Relaxed structures from a DFT study of 4H-SiC (P63mc) with Se on 6.25% of the C sites (3.0×10²¹ cm⁻³); periodic array of neutral dopants, site beside 4 Si (hexagonal), at the undoped r2SCAN lattice

They can include metastable forms, forms that only their symmetry keeps from distorting, and reference structures, such as a clean host or a free molecule. Many lattices were held, and may come from another functional.

A doped cell (Si16C15Se), relaxed in r2SCAN on the undoped crystal's lattice:
{"group": "P3m1", "cell": {"a": 6.156, "c": 10.077}, "sites": [["C", "1a", 0, 0, 0.9376], ["C", "1b", "1/3", "2/3", 0.4383], ["C", "1c", "2/3", "1/3", 0.6878], ["C", "3d", 0.0038, 0.5019, 0.9326], ["C", "3d", 0.1667, 0.3335, 0.688], ["C", "3d", 0.1727, 0.3454, 0.1816], ["C", "3d", 0.3322, 0.1661, 0.4447], ["Se", "1c", "2/3", "1/3", 0.1931], ["Si", "1a", 0, 0, 0.7502], ["Si", "1b", "1/3", "2/3", 0.2484], ["Si", "1c", "2/3", "1/3", 0.5005], ["Si", "1c", "2/3", "1/3", 0.9727], ["Si", "3d", 0.0024, 0.5012, 0.7472], ["Si", "3d", 0.167, 0.334, 0.9985], ["Si", "3d", 0.1672, 0.3343, 0.5034], ["Si", "3d", 0.2544, 0.1272, 0.2647]]}

A doped cell (Si16C15Se), relaxed in r2SCAN on the undoped crystal's lattice:
{"group": "P3m1", "cell": {"a": 6.156, "c": 10.077}, "sites": [["C", "1a", 0, 0, 0.1846], ["C", "1a", 0, 0, 0.6863], ["C", "1b", "1/3", "2/3", 0.9382], ["C", "3d", 0.0037, 0.5019, 0.1827], ["C", "3d", 0.1618, 0.3237, 0.4325], ["C", "3d", 0.3322, 0.1661, 0.9382], ["C", "3d", 0.5007, 0.0014, 0.696], ["Se", "1c", "2/3", "1/3", 0.4456], ["Si", "1a", 0, 0, 0.4979], ["Si", "1a", 0, 0, 0.9994], ["Si", "1b", "1/3", "2/3", 0.7522], ["Si", "1c", "2/3", "1/3", 0.2249], ["Si", "3d", 0.0028, 0.5014, 0.9965], ["Si", "3d", 0.0773, 0.5386, 0.517], ["Si", "3d", 0.1657, 0.3313, 0.2478], ["Si", "3d", 0.3329, 0.1664, 0.7516]]}
